DFT results

With MACE-MPA-0 (machine-learned potential), we obtain for trigonal Ga₄B₂PSb₅ (No. 156) (remark: without LO-TO splitting) a top zone-centre optical mode of 498 cm-1.
With DFT (r2SCAN), we obtain for monoclinic NbScSrBaO₆ (No. 8) an average nearest-neighbor distance at the 6-coordinate Nb site of 1.994 Å.